{"compound": "LiAgTa2O6", "space_group": "R3", "method": "r2SCAN+rVV10", "formation energy from the elements [eV atom⁻¹]": -2.6}
{"compound": "orthorhombic Ba₂F₂O₃Zr", "space_group": "Imm2", "method": "r2SCAN+rVV10", "volume per atom [Å³ per atom]": 16}
{"compound": "orthorhombic AlCF₄MgN₂Na", "space_group": "Pnma", "method": "HSE06 hybrid DFT", "calculated Eg [eV]": 5.8}
{"compound": "PbSbO2I", "space_group": "Cmcm", "system": "element: Sb", "method": "r2SCAN+rVV10, harmonic", "RMS displacement of Sb along one axis at 298 K (r2SCAN+rVV10) [Å]": 0.090}